| formula | space group | case | method | remark | isotropic ¹⁷⁷Hf hyperfine coupling a [MHz] | axial ¹⁷⁷Hf hyperfine coupling b (A∥ = a + 2b) [MHz] |
|---|---|---|---|---|---|---|
| monoclinic HfO2 | - | Li–Sr complex (Li_i–Sr_Hf), charge 0, spin 1/2, about C1 symmetry, nucleus: Hf with 7 O at 2.02 to 2.70 Å and 1 Li at 2.57 Å, 2.7 Å from the atom with the most spin | r2SCAN on HSE06 geometries | this charge is never the stable one; the isotropic part lacks core polarization | -14.0 | -0.30 |
| HfZrO4 | Pc | La on Hf's site next to La on Zr's site, polar orthorhombic phase, Hf and Zr in alternate (001) planes, charge -1, spin 1/2, about C1 symmetry, nucleus: Hf with 7 O at 1.99 to 2.23 Å, 2.21 Å from the atom with the most spin | DD-PBE0 on HSE06 geometries | this charge is never the stable one; the defect's images may have set the spin's place; the isotropic part lacks core polarization | -22.7 | -0.74 |
| zircon-type HfSiO4 | - | vacancy–Y complex (VO–YHf), charge 0, spin 1/2, about Cs symmetry, nucleus: Hf with 8 O at 2.09 to 2.27 Å, 3.64 Å from the atom with the most spin | r2SCAN on HSE06 geometries | this charge is never the stable one; the isotropic part lacks core polarization | 25.2 | 2.03 |